According to hybrid DFT (HSE06), a Ga vacancy near the interface of Al2O3 on GaN(0001) (4.2 Å into the GaN from interface 2, the N face, (000-1), of GaN against Al2O3, at a site bonded to 4 N) (remark: one site in one model; a metastable level; the defect moves or rebonds away from this site; includes a wider rearrangement of the stack; not converged with the cell's size; a broken-symmetry spin state; this method missed its lab check) has an energy of the +2/+1 transition level relative to the valence-band edge of GaN of 1.19 eV, a conduction band minimum of GaN minus the (+2/+1) charge transition level of 2.02 eV, a (+2/+1) charge transition level above the VBM of amorphous Al₂O₃ of 2.67 eV and a (+2/+1) charge transition level below the CBM of amorphous Al₂O₃ of 2.77 eV.

At the hybrid DFT (HSE06) level, a vacant N site close to the coherent, pseudomorphic Al₀.₂₅Ga₀.₇₅N/GaN(0001) interface (6.1 Å into Al₀.₂₅Ga₀.₇₅N from interface 1, the Ga-polarity (0001) surface of GaN adjoining Al₀.₂₅Ga₀.₇₅N, 1 Al + 3 Ga first neighbours) (remark: one site in one model; this method missed its lab check) shows an energy of the +3/+1 transition level relative to the valence-band edge of GaN of 0.50 eV, a conduction band minimum of GaN minus the (+3/+1) charge transition level of 2.71 eV, an energy of the +3/+1 transition level relative to the valence-band edge of Al₀.₂₅Ga₀.₇₅N of 0.66 eV, a conduction band minimum of Al₀.₂₅Ga₀.₇₅N minus the (+3/+1) charge transition level of 3.06 eV, an energy of the +1/0 transition level relative to the valence-band edge of GaN of 3.15 eV and a conduction band minimum of GaN minus the (+1/0) charge transition level of 0.06 eV.

According to hybrid DFT (HSE06), a •N≡Ga3 center near the SiO₂ interface with polar GaN surfaces (in the GaN, 1.0 Å away from interface 2 with SiO₂, nitrogen face (000-1)) (remark: one site in one model; this method failed its lab check on Si and SiC) has an energy of the 0/-1 transition level relative to the valence-band edge of GaN of 1.68 eV, a conduction band minimum of GaN minus the (0/-1) charge transition level of 1.53 eV, a (0/-1) charge transition level above the VBM of amorphous SiO₂ of 2.74 eV and a (0/-1) charge transition level below the CBM of amorphous SiO₂ of 4.73 eV.

At the TASK level, a Ga dangling bond back-bonded to three N atoms near the interface of Si₃N₄ on the polar faces of GaN (in the GaN, 0.6 Å away from interface 1 with Si₃N₄, gallium face (0001)) (remark: one site in one model; the same calculation in HSE06 failed its lab check on Si and SiC) shows an energy of the +1/0 transition level relative to the valence-band edge of GaN of 2.06 eV and an energy of the 0/-1 transition level relative to the valence-band edge of GaN of 2.82 eV.